{"formula": "tetragonal TiPt₉Cu₂", "sg": "P4/mmm, No. 123", "case": "neutral Cu vacancy (VCu), 48-atom cell", "xc": "PBEsol", "mean density of states in a window of roughly ±0.4 eV centred on E_F [states/eV per atom]": 0.881}
{"formula": "hexagonal tungsten mononitride", "sg": "P6̄m2, No. 187", "case": "As replacing N (AsN), 1 in 18", "xc": "HSE06", "remark": "doubtful: the cells may differ in a second way, such as a distortion that only some of them made, so their differences needn't come from the stated change", "mean density of states in a window of roughly ±0.4 eV centred on E_F [states/eV per atom]": 0.342}
{"formula": "orthorhombic NbRuCoAg", "sg": "Pmmm, No. 47", "case": "Au replacing Co (AuCo), 1 in 8", "xc": "TM", "mean density of states in a window of roughly ±0.4 eV centred on E_F [states/eV per atom]": 0.597, "DOS spin polarization near E_F [%]": -33.44, "net μ_spin per cell [Bohr magnetons]": 5.496, "highest spin moment of any atom [Bohr magnetons]": 1.329}
{"formula": "triclinic In₅AlN₅As", "sg": "P1, No. 1", "case": "neutral In vacancy (VIn) (site 3 of 5), 24-atom cell", "xc": "r2SCAN", "remark": "doubtful: a missing or small moment may come from starting with too little spin, or none", "mean density of states in a window of roughly ±0.4 eV centred on E_F [states/eV per atom]": 0.321}
{"formula": "hexagonal Sc₃SnN₂", "sg": "P6₃/mmc, No. 194", "xc": "HSE06", "mean density of states in a window of roughly ±0.4 eV centred on E_F [states/eV per atom]": 0.194}
{"formula": "trigonal HfNb₃Mo₂N₆", "sg": "P3m1, No. 156", "case": "Cr replacing Mo (CrMo) (site 2 of 2), 1 in 8", "xc": "HSE06", "mean density of states in a window of roughly ±0.4 eV centred on E_F [states/eV per atom]": 0.224, "DOS spin polarization near E_F [%]": -7.56, "net μ_spin per cell [Bohr magnetons]": 1.897, "highest spin moment of any atom [Bohr magnetons]": 2.739}
{"formula": "tetragonal IrRhIn₂", "sg": "P4/mmm, No. 123", "case": "neutral Rh antisite on the In site (RhIn), 32-atom cell", "xc": "HSE06", "mean density of states in a window of roughly ±0.4 eV centred on E_F [states/eV per atom]": 0.362}
{"formula": "tetragonal Fe₆Co₃Pt₂Ni", "sg": "P4mm, No. 99", "xc": "PBEsol", "mean density of states in a window of roughly ±0.4 eV centred on E_F [states/eV per atom]": 0.918, "DOS spin polarization near E_F [%]": -51.70, "highest spin moment of any atom [Bohr magnetons]": 2.881}
{"formula": "tetragonal TiTaC₂", "sg": "P4mm, No. 99", "xc": "HSE06", "mean density of states in a window of roughly ±0.4 eV centred on E_F [states/eV per atom]": 0.224}
{"formula": "rhombohedral Co₂NiAl", "sg": "R3m, No. 160", "case": "Ru replacing Co (RuCo) (next to 9 Co and 3 Ni), 25% Ru", "xc": "MS1", "mean density of states in a window of roughly ±0.4 eV centred on E_F [states/eV per atom]": 0.744, "DOS spin polarization near E_F [%]": -6.94, "net μ_spin per cell [Bohr magnetons]": 5.224, "highest spin moment of any atom [Bohr magnetons]": 1.780}
{"formula": "Sc2AgAl2", "sg": "P4/mbm", "case": "neutral Al interstitial, 30-atom cell", "xc": "HSE06", "mean density of states in a window of roughly ±0.4 eV centred on E_F [states/eV per atom]": 0.444}
{"formula": "hexagonal Nb₂MoVS₈", "sg": "P6̄m2, No. 187", "case": "Sb replacing S (Sb_S) (site 1 of 4), 12.5% Sb", "xc": "LDA", "mean density of states in a window of roughly ±0.4 eV centred on E_F [states/eV per atom]": 0.479, "net μ_spin per cell [Bohr magnetons]": 0.000, "highest spin moment of any atom [Bohr magnetons]": 0.000, "DOS spin polarization near E_F [%]": -5.55}
{"formula": "orthorhombic TiTaCo₅Pt", "sg": "Pmm2, No. 25", "xc": "PBEsol", "mean density of states in a window of roughly ±0.4 eV centred on E_F [states/eV per atom]": 1.066}
{"formula": "hexagonal ZrNi₂Zn₃", "sg": "P6/mmm, No. 191", "case": "neutral Zr vacancy (VZr), 36-atom cell", "xc": "HSE06", "mean density of states in a window of roughly ±0.4 eV centred on E_F [states/eV per atom]": 0.470}
{"formula": "Zr14VNi12Al3", "sg": "P4/m", "xc": "r2SCAN", "mean density of states in a window of roughly ±0.4 eV centred on E_F [states/eV per atom]": 0.737, "DOS spin polarization near E_F [%]": 1.43, "highest spin moment of any atom [Bohr magnetons]": 2.382}
{"formula": "cubic Li₂PtAl", "sg": "F4̄3m, No. 216", "case": "neutral Li antisite on the Pt site (LiPt), 64-atom cell", "xc": "PBEsol", "mean density of states in a window of roughly ±0.4 eV centred on E_F [states/eV per atom]": 0.344}
{"formula": "monoclinic BaAg₆In₆", "sg": "C2/m, No. 12", "case": "neutral In vacancy (VIn) (site 2 of 3), 26-atom cell", "xc": "SOGGA", "mean density of states in a window of roughly ±0.4 eV centred on E_F [states/eV per atom]": 0.392}
{"formula": "hexagonal Nb₂WMoSe₈", "sg": "P6̄m2, No. 187", "xc": "HSE06+D3(BJ)", "mean density of states in a window of roughly ±0.4 eV centred on E_F [states/eV per atom]": 0.333}
{"formula": "Ti6CuGa2", "sg": "P-62m", "xc": "PBEsol", "mean density of states in a window of roughly ±0.4 eV centred on E_F [states/eV per atom]": 1.148}
{"formula": "Ba2IrGaN", "sg": "P4/mmm", "case": "Ru substituting for Ir, 1 in 6", "xc": "vdW-DF3-opt1", "mean density of states in a window of roughly ±0.4 eV centred on E_F [states/eV per atom]": 0.607}
{"formula": "rock salt scandium mononitride", "sg": "Fm3̄m, No. 225", "case": "Li replacing Sc (LiSc), 1 in 16", "xc": "PBEsol", "mean density of states in a window of roughly ±0.4 eV centred on E_F [states/eV per atom]": 0.235}
{"formula": "CuAl2-type iron digermanide", "experiment": "ordered moment = 1 μB (for Fe, 4.2 K, approximate)", "xc": "r2SCAN+rVV10", "mean density of states in a window of roughly ±0.4 eV centred on E_F [states/eV per atom]": 0.404, "DOS spin polarization near E_F [%]": -5.21, "highest spin moment of any atom [Bohr magnetons]": 1.995}
{"formula": "tetragonal Au₂AgSn", "sg": "P4/mmm, No. 123", "case": "neutral Au vacancy (VAu), 32-atom cell", "xc": "vdW-DF-cx", "mean density of states in a window of roughly ±0.4 eV centred on E_F [states/eV per atom]": 0.316}
{"formula": "trigonal Pt₂PdF₉", "sg": "P321, No. 150", "case": "neutral Pt self-interstitial (Ptᵢ), 36-atom cell", "xc": "optB88-vdW", "remark": "doubtful: a missing or small moment may come from starting with too little spin, or none", "mean density of states in a window of roughly ±0.4 eV centred on E_F [states/eV per atom]": 0.368}
{"formula": "orthorhombic BaAg₂Sn₂", "sg": "Fmmm, No. 69", "xc": "optB88-vdW", "mean density of states in a window of roughly ±0.4 eV centred on E_F [states/eV per atom]": 0.409}
{"formula": "monoclinic TaNb₃P₄", "sg": "Cm, No. 8", "case": "Zr replacing Ta (ZrTa) (site 2 of 2), 1 in 4", "xc": "r2SCAN", "remark": "doubtful: the average over energy may be far from the value at the Fermi level itself, and can even change the other way", "mean density of states in a window of roughly ±0.4 eV centred on E_F [states/eV per atom]": 0.346}
{"formula": "orthorhombic Zr₄InBi", "sg": "Cmmm, No. 65", "xc": "PBEsol", "mean density of states in a window of roughly ±0.4 eV centred on E_F [states/eV per atom]": 0.937}
{"formula": "AlB2-type scandium diboride", "case": "N replacing B (NB), 1 in 16", "xc": "HSE12", "mean density of states in a window of roughly ±0.4 eV centred on E_F [states/eV per atom]": 0.194}
{"formula": "CaCo6As4", "sg": "P-6m2", "case": "Fe substituting for Co (11-fold site), 1 in 18", "xc": "PBEsol", "mean density of states in a window of roughly ±0.4 eV centred on E_F [states/eV per atom]": 0.708, "DOS spin polarization near E_F [%]": -0.18, "net μ_spin per cell [Bohr magnetons]": 0.135, "highest spin moment of any atom [Bohr magnetons]": 0.102}
{"formula": "orthorhombic VCoNi₃Si₇", "sg": "Amm2, No. 38", "case": "Ga replacing Si (Ga_Si) (site 3 of 5), 1 in 14", "xc": "HSE06", "mean density of states in a window of roughly ±0.4 eV centred on E_F [states/eV per atom]": 0.166}
{"formula": "GeSi8C", "sg": "R3m", "case": "P substituting for Si (site 1 of 8), 1 in 32", "xc": "r2SCAN", "mean density of states in a window of roughly ±0.4 eV centred on E_F [states/eV per atom]": 0.068}
{"formula": "rhombohedral MgCr₃Fe₂O₈", "sg": "R3m, No. 160", "case": "neutral Fe vacancy (VFe) (6-fold site), 28-atom cell", "xc": "r2SCAN", "mean density of states in a window of roughly ±0.4 eV centred on E_F [states/eV per atom]": 0.163, "DOS spin polarization near E_F [%]": 99.06, "net μ_spin per cell [Bohr magnetons]": 12, "highest spin moment of any atom [Bohr magnetons]": 3.994}